DFT results

Q: What does r2SCAN+rVV10 give for the (101) surface plane of monoclinic Rb$_2$C$_6$O$_4$Br$_2$·2H$_2$O (P2$_1$/c) (top layer Br, then a half-occupied layer of H and O, from the bulk band edges)?
A: The E$_{vac}$ − E$_{CBM}$ is 3.5 eV.

Q: What does r²SCAN give for the (100) surface of Ti2O(PO4)2 (P-1) (ending in O over O, from the bulk band edges)?
A: The E$_{vac}$ − E$_{CBM}$ is 5.6 eV.

Task: estimate the r²SCAN result for the (010) surface plane of triclinic Ag$_2$CdZn$_3$Ga$_2$S$_8$ (P1) (top layer S, then Ag, from the bulk band edges).
Answer: E$_{vac}$ − E$_{CBM}$ 4.3 eV

Task: estimate the r2SCAN+rVV10 result for the (100) surface plane of orthorhombic Ni(O$_2$)$_2$F$_2$ (Pca2$_1$) (top layer O, then O and O, from the bulk band edges).
Answer: E$_{vac}$ − E$_{CBM}$ 5.0 eV